DFT results

crystal  space group  case  theory  relative change in the (001) interplanar spacing [%]
Ca3Fe2O5Br2  I4/mmm  (001)-plane biaxial strain: -3%  r2SCAN+D3(BJ)  3.201
SrMgAg5  I-4m2  (001)-plane biaxial strain: -1%  r²SCAN  0.781